Computed values

Crystal, Space group, Functional, Electron effective mass [m_e]
cesium europium bromide (CsEuBr3), Pnma, r2SCAN+rVV10, 0.37
Tl2AgCuCl4, I-42m, r2SCAN+rVV10, 0.40